Simulation summary

Calculations on Na at the Al position (Na_Al) in monoclinic Al7BN8 (Cm) (an ordered alloy, on the 4b site with 4 N neighbours at a mean 1.90 Å) with r2SCAN (remark: this charge state isn't settled) yield a d_min(Na–N), q = -2 of 2.13 Å and an off-centre displacement of the Na atom at charge -2 of 0.09 Å.